First-principles data

r²SCAN predicts that rhombohedral Gd2AuAl6Si4 [R-3m] has a Gd-site V_zz of 0.16 ×10²¹ V/m², a magnitude of e²qQ/h at the Gd site of 4.87 MHz, a highest ν_NQR(Gd) of 2.44 MHz, an Au-site V_zz of 7.75 ×10²¹ V/m² and a (V_xx − V_yy)/V_zz at the Au site of 0.00.
r2SCAN+rVV10 predicts that tetragonal BaMgSb2 [P4/nmm] has a Ba-site V_zz of -0.43 ×10²¹ V/m², a (V_xx − V_yy)/V_zz at the Ba site of 0.00, a magnitude of e²qQ/h at the Ba site of 2.44 MHz and a highest ν_NQR(Ba) of 1.22 MHz.
r²SCAN gives tetragonal ScNi2Sb2 [P4/nmm] a spectral width of the hyperbolic regime of 0.00 eV.
r²SCAN predicts that a neutral vacancy on the Pt sublattice in triclinic CuPtF6 [P-1] (platinum-rich environment) (remark: ends as Cu on Pt's site beside a vacancy of Cu) has an energy of formation of 5.0 eV.
r2SCAN with HSE06 band edges gives a Ba-on-Sr antisite defect in triclinic Ba3SrSb2O9 [P-1] (Wyckoff position 1b at (0, 0, 0.5), most favourable chemical potential limit for the defect) (remark: further charges may be stable) an E_form at the VBM (q = 0) of 0.25 eV.
r2SCAN with HSE06 band edges gives interstitial H in Nd2Ti2O5S2 [I4/mmm] (remark: 4f levels left out) a (0/+) CTL above the VBM of 2.02 eV.
r²SCAN gives monoclinic CsCrP2S7 [C2] (at 600 kelvin) a frequency at 50% cumulative lattice thermal conductivity of 61 1/cm and a frequency at 90% cumulative lattice thermal conductivity of 254 1/cm.
r²SCAN gives Zr55Ta25Si20 glass (remark: a learned potential made the glass; the density missed its lab check) a mean coordination by solid-angle shells of 12.040 and a mean bond length by solid-angle shells of 3.059 Å.
r2SCAN + SOC gives holes in the valence band of hexagonal BaZnSn [P63/mmc] (remark: The undoped crystal's own electrons and holes change the coefficient by 10 μV/K or more up to 10²⁰ per cm³ at 300 K, up to 10²⁰ at 600 K and up to 10²¹ at 900 K, and the second set's often at heavier doping and lower temperature too. Those values, of which some even have their sign reversed, hang on the overlap, and on giving electrons and holes the same relaxation time. r2SCAN can close a real gap) a S at carrier concentration 1e+18 cm⁻³ and T = 600 K of -9 μV/K.
r2SCAN with HSE06 band edges predicts that interstitial Nb in tetragonal scheelite LuNbO4 (remark: further charges may be stable) has a (0/+) CTL above the VBM of 4.22 eV, a donor ionization energy (0/+) of 1.13 eV, an acceptor ionization energy (−/0) of 4.58 eV and a (−/0) CTL below the CBM of 0.77 eV.
r²SCAN gives a GaN channel with an a-Ca0.9Hf0.1O1.1 dielectric (remark: a learned potential made the glass) a density of the insulating layer of 3.602 g/cm³ and a high-frequency dielectric constant of the insulator of 3.366.
r2SCAN+rVV10 gives ZrSi2 (010) [Cmcm] deposited on ZnGa2O4 (100) [Fd-3m] (remark: this method failed a lab check: work of separation) a work of separation of 2.55 J/m2.